Calculated properties

Calculations on MoW3Te6Se2 (P-6m2, hexagonal) with r2SCAN+rVV10 yield a nearest neighbours (Mo–Se) of 2.57 Å and a nearest neighbours (W–Te) of 2.71 Å. Calculations on Cs2RbAg3P2 (R-3m) with r2SCAN+rVV10 yield a mean Bader basin volume (Cs) of 35.6 Å³, a mean Bader basin volume (Rb) of 30.6 Å³, a mean Bader basin volume (Ag) of 25.3 Å³ and a mean Bader basin volume (P) of 31.9 Å³. With HSE06, we obtain for PtNi (Pmc2_1, orthorhombic) a calculated band gap of 0.00 eV. When Pt0.5Ni0.5 (alloy, disordered fcc, Fm-3m) is measured, the band gap is 0 eV (a metal, no gap). Calculations on Co2TiSc2 (C2/c, monoclinic) with r2SCAN yield an energy of formation of -0.18 eV per atom. With HSE06, we obtain for La6GeSe2S3 (C2/m, monoclinic) a calculated band gap of 0.00 eV. Calculations on CaCdCoF6 (P-31c) with r2SCAN+U yield an electron density of states mass of 0.55 m_e, an effective density of conduction states at 300 K of 1e+19 per cm³, a distance to the next conduction band of its spin of 0.52 eV, a hole density of states mass of 42 m_e, an effective density of valence states at 300 K of 6.8e+21 per cm³ and a distance to the next valence band of its spin of 0.00 eV. Calculations on FeSi (C2/m, monoclinic) with r2SCAN yield a net moment of 0.00 μB per atom. When FeSi (phase not stated) is measured, the saturation moment per atom is 0.1 μB (5 K, disordered alloy, per Fe atom, magnetisation measurements). Calculations on GaInO2 (R-3m, rhombohedral) with r2SCAN yield an electrons per atom (filled shells, In 5s) of 0.8, a band centre from the Fermi level (filled shells, In 5s) of -6.53 eV, an electrons per atom (filled shells, In 5p) of 1.5, a band centre from the Fermi level (filled shells, In 5p) of -3.94 eV, an electrons per atom (filled shells, Ga 4s) of 0.5 and a band centre from the Fermi level (filled shells, Ga 4s) of -7.64 eV.